Computed values

transition-state theory on PBE0-D3(BJ) gives the gas-phase reaction Te(NMe2)2 + NH3 → Te(NH2)(NMe2) + HNMe2 (remark: not checked against measurements; the barrier from the reactants' complex may be much higher) a log10 k<sub>eff</sub> (s⁻¹) per molecule at 100 Pa co-reactant pressure and 200 °C of -4.8, a log10 k<sub>eff</sub> (s⁻¹) per molecule at 100 Pa co-reactant pressure and 300 °C of -3.5 and a log10 k<sub>eff</sub> (s⁻¹) per molecule at 100 Pa co-reactant pressure and 400 °C of -2.6.
a collision-limit estimate on r²SCAN-D4//PBE0-D3(BJ) predicts that the gas-phase reaction InHI2 → InHI + I (remark: not checked against measurements) has an upper limit of log10 k∞ (k∞ in s⁻¹) at 200 °C of -12.4, an upper limit of log10 k∞ (k∞ in s⁻¹) at 300 °C of -7.3 and an upper limit of log10 k∞ (k∞ in s⁻¹) at 400 °C of -3.8.